Calculated properties

[DFT-LDA] δ3-molybdenum mononitride, neutral oxygen interstitial defect, 32-atom cell, Mo-rich (remark: doubtful): defect formation energy = 3.9 eV
[DFT-LDA] Cd5Mg3Se2Te6 in R3m, neutral selenium vacancy (next to 4 Cd), 48-atom cell: mean outward shift of the defect site's first shell of neighbours = -0.041 Å, largest shift of a host atom = 0.807 Å
[vdW-DF-cx] WNbS3Se in P1, neutral niobium-on-tungsten antisite defect (next to 3 S and 3 Se), 24-atom cell, from the pure elements (remark: doubtful: it includes the strain energy of another functional's geometry): defect formation energy = -0.9 eV
[PBE+D3(BJ)] AlGaNAs in P3m1, carbon dopant on a nitrogen site, 1 in 9 (remark: doubtful: it includes the strain energy of another functional's geometry): substitution energy = 1.1 eV
[r²SCAN] ordered Mo0.5W0.5S2 in C2/m, ultrathin sheet, 2 layers: ionization energy = 5.5 eV
[PET-MAD-S 1.6 (machine-learned potential)] ordered Hf0.2Zr0.8Se2 in R-3m, neutral selenium vacancy (site 2 of 5), 45-atom cell, from the pure elements: defect formation energy = 0.3 eV
[MACE-MPA-0 (machine-learned potential)] ordered PbTe0.25S0.75 in Pm-3m: volume = 30 Å³/atom
[PBE+D3(BJ)] LiBiCl2Br2 in Cmmm: lattice constant a = 8.548 Å, lattice constant b = 9.870 Å, lattice constant c = 4.025 Å
[HSE06@PBE] Nb2LiNaBr12 in Pc, ultrathin sheet, 2 layers (remark: doubtful): ionization energy = 7.4 eV
[GGA-PBE] Li2MgMn3O8 in R-3m, neutral F interstitial, 28-atom cell: largest shift of a host atom = 0.185 Å
[GGA-PBE] ordered Sn0.5Si0.5O2(010) surface in Cmmm, 9.7 Å film: theoretical smallest direct gap = 1.313 eV
[GGA-PBEsol] silver chromium diselenide(11-20) surface in R3m, 5.6 Å film: net moment = 0.8 μB/atom
[HSEsol] 1T-tin diselenide, ultrathin sheet, 5 layers: electron affinity = 5.3 eV; vs lab value: SnSe2 (P-3m1): electron affinity 5.18 eV (n-type)
[HSE06@PBE] α-LiH2N in I-4, C substituting for N, 25% C: theoretical widest gap near the Fermi level = 2.864 eV, theoretical gap between filled and empty levels = 2.864 eV, net spin moment of the cell = 1 μB, largest spin moment on one atom = 0.255 μB
[r²SCAN+D3(BJ)] BiSbSeTe2 in P21/m, ultrathin sheet, 2 layers: cleavage energy = 0.3 J/m2
[GGA-PBE] W3Ge2Si4(010) surface in Fmm2, 13.9 Å film: surface energy = 1.9 J/m2
[GGA-PBE] PbSnSSe in R3m, (11-20) surface, 8.4 Å film: ionization energy = 4.4 eV
[GGA-PBEsol] PdTeSe in P3m1, (11-20) surface, 5.9 Å film: surface energy = 0.7 J/m2
[revPBE] ordered NiGe0.5Si0.5(100) surface in Pmn21, 10.2 Å film: density of states within about 0.2 eV of the Fermi level = 0.399 states/eV per atom
[WC] InGa2N3 in Cmc21, (100) surface, 14.9 Å film: electron affinity = 4.8 eV
[MS2] Ga2AlAsSb2 in P3m1, neutral Sb vacancy (next to 3 Al and 1 Ga), 24-atom cell, from the pure elements (remark: doubtful: it includes the strain energy of another functional's geometry): defect formation energy = 3.4 eV
[MACE-MPA-0+D3(BJ) (machine-learned potential)] ordered Hf0.5Ti0.5O2 in Pmmm: volume = 12 Å³/atom
[DFT-LDA] VWO4(010) surface in Cmmm, 13.5 Å film: theoretical band gap = 0.0 eV
[DFT-LDA] GaInPAs in P3m1, neutral gallium-on-indium antisite defect, 36-atom cell, from the pure elements (remark: doubtful: it includes the strain energy of another functional's geometry): defect formation energy = 0.0 eV
[MACE-MPA-0 (machine-learned potential)] ordered PbSe0.5S0.5 in P4/mmm: highest zone-centre vibration of the computed cell = 94.21 cm⁻¹
[PBE+D3] magnesium orthostannate(100) surface in Pbam, 5.2 Å film: theoretical smallest direct gap = 2.135 eV
[MACE-MPA-0 (machine-learned potential)] WGeSi in I4mm, neutral germanium vacancy, 27-atom cell, from the pure elements: defect formation energy = 1.4 eV
[PW91] Ni2SrAs2, thin film exposing the (101) face, about 8 Å thick (on the ordered crystal's own axes), with Sb for the outermost As: theoretical band gap = 0.0 eV
[GGA-PBEsol] Al4Tl4P4Sb3As in P3m1: energy of formation = 0.0 eV/atom
[WC] Hf2Zr2CN3 in R-3m, B substituting for N (next to 3 Hf and 3 Zr), 1 in 12 (remark: doubtful: it includes the strain energy of another functional's geometry): substitution energy = 2.9 eV
[r²SCAN] CuRb3O2 in P21/c, neutral oxygen vacancy (7-fold site), 24-atom cell: theoretical widest gap near the Fermi level = 1.219 eV, theoretical gap between filled and empty levels = 1.219 eV
[GGA-PBEsol] PbSnCdCl6 in P312: shear modulus (Hill average) = 10.42 GPa, Young's modulus (Hill average) = 28.65 GPa, highest zone-centre vibration of the computed cell = 249.7 cm⁻¹, energy of mixing from CdSn2Cl6 and CdPb2Cl6 in the P-31m structure = -0.209 meV/atom, Poisson's ratio (Hill average) = 0.375, longitudinal speed of sound in a polycrystal = 3.482 km/s